Simulation summary

Within r²SCAN+rVV10, a surface O atom (bonded to 3 Hf, and to Ga of the adsorbate; 1.4 Å below the adsorbate-free surface's top heavy atom) beside the adsorbed product of the step O-H* + Ga(NMe2)3 → O-Ga(NMe2)2* + HNMe2 on hydroxylated monoclinic HfO2(-111) surface (2.3 terminal OH/nm², 2.3 bridging OH/nm²) (adsorption density 0.76 nm⁻²) (remark: the product may have lower forms) is found to have a minimum O–Hf bond length of 2.17 Å, a d_max(O–Hf) of 2.30 Å and an interatomic distance of the O-Ga bond (substrate to adsorbate) of 1.93 Å.